DFT results

Task: estimate the HSE result for the Ge_Si–C_N pair in β-silicon nitride (space group P63/m) (lowest-energy structure taken separately for each charge) (remark: not checked against measurements).
Answer: relaxation volume in charge state 0 7.9 Å3

Task: estimate the ωB97M-V/SMD//B3LYP-D4 result for the second transition state in the aqueous cleavage of the Si-N bond of Si(NHSiH3)(NH2)2-NHSiH3 (a cluster model of silicon nitride) by two HF (3 further explicit waters, etchant at 1 mol/L, its parts already together, associative path; at this point: 2 H transfers).
Answer: Wiberg bond order between the central Si and the leaving N 0.77, partial charge on the central Si from IAO population analysis 1.77 e and leaving-nitrogen IAO charge -1.18 e

Q: What does RPBE//rev-vdW-DF2 give for the reaction Ta(CH3)3Cl2* → Ta(CH3)3Cl* + Cl* on Si-terminated TaSi2(10-12) precovered with 11.8 Si per nm² (1.53 nm² cell) (remark: no saddle, as the path falls straight to the products; the top lies below the separated reactants or products)?
A: The apparent activation energy along the proposed path, relative to the reactant in the gas phase is 0.36 eV.

Task: estimate the harmonic transition-state theory on RPBE//rev-vdW-DF2 result for the reaction Rh(CH2CHCHCH2)(Cp)* → Rh(CH2CHCHCH2)* + (Cp)* on Rh(111) precovered with 10.2 O per nm² (slab area 1.57 × 10⁻¹⁴ cm² per cell) (remark: the saddle has no imaginary mode on a rigid slab; may be too fast, as any rise to the separated fragments isn't counted).
Answer: decadic logarithm of the reactive sticking coefficient at 300 °C in the absence of blocking by the layer -18.2

Q: What does RPBE//r2SCAN+rVV10 give for the etch step COF2(g) → COF (on 1 La and 1 O) + F (on 3 La), with the surface's La-O formed (COF2 breaking its C-F bond) on bare hex-La2O3(0001) (simulation box with 1.20 nm² in-plane area) (remark: not checked against measurements; the path starts from an adduct; the saddle covers only a later part of the step; the saddle covers only part of the step)?
A: The reverse barrier height is 0.77 eV.

Q: What does HSE06 on r2SCAN geometries give for a Zn atom (bonded to 4 O; 3.39 Å from the defect) at interstitial H (charge -1; as H on metal; nearest metals In at 1.8 Å, Ga at 2.2 Å, Ga at 2.5 Å, Ga at 2.7 Å and In at 2.8 Å) in amorphous In-Ga-Zn-O (In:Ga:Zn = 1:4:1) (remark: such values missed their lab check; a learned potential made the glass; usually not the lowest form at this charge; includes a lasting rearrangement of the glass)?
A: The zinc-67 quadrupolar coupling C_Q is 34.8 MHz.

Q: What does ωB97M-V/C-PCM//B3LYP-D4 give for the splitting of WO2(OH)-OWO2OH (model cluster for WO3) at its W–O bond by the HF2⁻ anion together with the NH4⁺ cation in aqueous medium (3 more waters included explicitly, 1 mol dm⁻³ etchant with its components already associated, metal first takes up the new ligand) (remark: this method missed its lab check; the vibrations don't confirm a saddle; the metal has fewer neighbors than in many solids, so may react far more easily than its film; the metal may hold too few waters; ωB97M-V's barriers on metals are below measured ones; forms with a further bridge, which can be much lower, were left out)?
A: The decadic logarithm of the Eyring–Polanyi rate per bond in s⁻¹ at 25 °C with the pre-formed etchant complex at 1 mol dm⁻³ is 1.9.

Task: estimate the r²SCAN result for Ga_Cd-doped wurtzite CdS (P63mc, 2.78% of Cd sites, 5.5×10²⁰ cm⁻³) (periodically repeated neutral impurity, at the pure host's r2SCAN+rVV10 lattice constants, SOC not included) (remark: the same calculation in HSE06 missed its lab check).
Answer: calculated energy gap change of the dopant-free host with an equal number of excess electrons in a homogeneous neutralizing background -0.016 eV, optical gap widening in a charged cell of the undoped host with as many extra electrons and a uniform positive background 1.077 eV, electron effective mass from the plasma frequency (undoped host in jellium, same n) 0.375 m_0 and Drude plasma frequency of the pristine host with the same electron concentration and a uniform compensating background 1.43 eV

Q: What does ωB97M-V/C-PCM//B3LYP-D4 with no outer waters give for the binding of C3H2O4²⁻ to [Sn(C3H2O4)(H2O)2] in water to give [Sn(C3H2O4)2]²⁻ and 2 H2O (ligand, in any protonation state: malonate) (remark: the same calculation in ωB97M-V/SMD missed its lab check)?
A: The base-10 logarithm of the binding constant K at 25 °C is 16.8.

Q: What does rev-vdW-DF2//r2SCAN+rVV10 give for the reaction AlI* + F* + SiI4(g) → AlI2* + SiFI3(g) at a top Al atom (originally bonded to 3 F and 3 O) on fluorinated α-Al2O3(0001), with 10.2 F per nm² (in a rebuilt form of the surface, 1.37 nm² cell) (remark: not checked against measurements; a state may be metastable; the surface has many rebuilt forms, and lower ones may exist)?
A: The ΔE_rxn for the ligand-uptake step is 0.14 eV.

Task: estimate the HSE06 on r2SCAN geometries result for a Zn atom (with a share of the trapped electrons; neighbours O at 1.98, 2.00 and 2.01 Å; nearest metal In at 2.58 Å; 1.82 Å from the defect) at an O vacancy (charge 0; the missing O was bonded to 2 In and 2 Zn; nearest metals In at 1.8 Å, Zn at 1.8 Å, Zn at 2.5 Å, In at 2.7 Å and Zn at 3.1 Å) in amorphous In-Zn-O with In:Zn = 1:2 (remark: such values missed their lab check; a learned potential made the glass).
Answer: zinc-67 quadrupolar coupling C_Q -12.1 MHz and electric field gradient asymmetry parameter 0.84

Task: estimate the DD-r2SCAN result for the O_i–H_i pair in zinc blende Si0.5Ge0.5 (ordered-alloy cell, spin magnetization 0 μB with defect charge +1 and 1 μB with defect charge 0, defect charge 0 taken in a metastable atomic arrangement) (remark: one charge is never the lowest (negative U); depends on the cell's size).
Answer: transition level ε(+1/0) measured from the VBM 1.04 eV and donor ionization energy (+1/0) 0.05 eV